According to transition-state theory with Eckart tunneling on CCSD(T)//ωB97X-D3(BJ), the protolytic elimination of H₂ from SiH₂Cl₂ + H₂O₂ to form SiHCl₂OOH in the gas phase (remark: the same calculation in ωB97M-V missed its lab check on rates) has a log10 of the rate constant in cm³ molecule⁻¹ s⁻¹ (100 °C, high-pressure limit) of -33.6, a log10 of the rate constant in cm³ molecule⁻¹ s⁻¹ (200 °C, high-pressure limit) of -29.6, a log10 of the rate constant in cm³ molecule⁻¹ s⁻¹ (300 °C, high-pressure limit) of -27.0 and a log10 of the rate constant in cm³ molecule⁻¹ s⁻¹ (400 °C, high-pressure limit) of -25.0.